We ran TASK on WGe<sub>2</sub> (space group I4/mmm) and found that its mean density of states in a window of roughly ±0.2 eV centred on E<sub>F</sub> is 0.158 states/eV per atom and its mean carrier speed at the Fermi energy is 5.037 10⁵ m/s.

We ran RS-DDH on P at the O position (P<sub>O</sub>) in Mg<sub>3</sub>ZnO<sub>4</sub> (space group P-43m) (1 in every 16 substituted) and found that its total magnetization of the cell is 1 μ_B.

We ran HSE on a (11-20) film of PtPdNi2 (about 8 Å thick) and found that its computed bandgap energy is 0.00 eV.

When the Rb<sub>2</sub>MnHgCl<sub>6</sub> (100) surface (space group Fm-3m) (film 7.2 angstroms in thickness) is calculated with r²SCAN+rVV10 (remark: not the ground state; doubtful: the run may have ended in a false, metastable or unconverged electronic or spin state), the surface energy σ is 0.46 J m-2.

When Lu at the Ba position (Lu<sub>Ba</sub>) in cubic BaF<sub>2</sub> (1 in every 8 substituted) is calculated with HSE, the computed width of the largest electronic gap close to E<sub>F</sub> is 7.040 eV, the computed HOMO-LUMO energy gap ΔE<sub>HL</sub> is 0.972 eV, the total magnetization of the cell is 1 μ_B and the highest spin magnetic moment among all atomic sites is 0.022 μ_B. In the lab, undoped BaF2 (Fm-3m) shows a band gap of 10.6 eV.

When WB (space group P21/m) is calculated with AM05, the mean density of states in a window of roughly ±0.4 eV centred on E<sub>F</sub> is 0.381 states/eV per atom.

When a neutral Mg antisite on the Ga site (Mg<sub>Ga</sub>) in MgGa<sub>12</sub> (space group Im-3) (simulation box of 26 atoms) is calculated with OFR2, the mean density of states in a window of roughly ±0.4 eV centred on E<sub>F</sub> is 0.348 states/eV per atom.

When BaMgInGa3 (space group P3m1) is calculated with DFT-LDA, the mean density of states in a window of roughly ±0.4 eV centred on E<sub>F</sub> is 0.482 states/eV per atom.

We ran MACE-MPA-0 (machine-learned potential) on a neutral Rb vacancy defect (Vac<sub>Rb</sub>) in RbScIn<sub>2</sub>Cl<sub>6</sub> (space group R3) (40-atom simulation cell, with respect to the elemental phases) and found that its formation energy E<sub>f</sub> is 2.62 eV.

When a neutral Ba vacancy defect (Vac<sub>Ba</sub>) in Ba<sub>2</sub>SrPd<sub>9</sub> (space group C2/m) (simulation box of 36 atoms) is calculated with r²SCAN+SOC (remark: doubtful: the average over energy may be far from the value at the Fermi level itself, and can even change the other way), the mean density of states in a window of roughly ±0.4 eV centred on E<sub>F</sub> is 0.721 states/eV per atom.

When Ce at the Nb position (Ce<sub>Nb</sub>) (4-fold site) in γ-Nb<sub>4</sub>N<sub>3</sub> (space group I4/mmm) (doped with 25% cerium) is calculated with r²SCAN, the mean density of states in a window of roughly ±0.4 eV centred on E<sub>F</sub> is 0.804 states/eV per atom.

When the TiTa (100) surface (space group Cmmm) (film 9.3 angstroms in thickness) is calculated with GGA-PBEsol, the surface energy σ is 2.22 J m-2.

We ran GGA-PBEsol on Mg<sub>4</sub>Pb<sub>4</sub>TeS<sub>3</sub>Se<sub>4</sub> (space group P1) and found that its computed bandgap energy is 0.65 eV.

When a sheet of Li2PdBr6 (space group P-31m) (1 layer) is calculated with HSE06+D3, the CBM depth below vacuum is 5.53 eV.

We ran HSE on the Pd<sub>2</sub>NiF<sub>8</sub> (100) surface (space group C2/m) (film 4.5 angstroms in thickness) (remark: not the ground state; doubtful: it includes the strain energy of another functional's geometry) and found that its surface energy σ is 0.76 J m-2.

When Bi at the Hf position (Bi<sub>Hf</sub>) (3-fold site) in Sc<sub>2</sub>Hf<sub>3</sub>N<sub>4</sub> (space group P-3m1) (1 in every 12 substituted) is calculated with BEEF-vdW (remark: doubtful: it includes the strain energy of another functional's geometry), the substitution energy E<sub>sub</sub> is 2.98 eV.